Calculated properties

Calculations on a surface Al atom (bonded to 9 Al, and to Ta of the adsorbate; 0.1 Å below the adsorbate-free surface's top heavy atom; one of 2 alike) beside the adsorbed product of the step TaCl5 → TaCl4* + Cl* on bare (111)-oriented aluminum surface (surface coverage 0.91 nm⁻²) with PBEsol ΔSCF on r²SCAN+rVV10 geometries (remark: its lab check passed, but had no case like this; the product may have lower forms) yield an Al 2p3/2 core-level binding energy (CLBE, Fermi-level reference, aligned to one measured peak) of 72.45 eV and an Al 2p3/2 core-level shift with respect to the substrate line of -0.19 eV.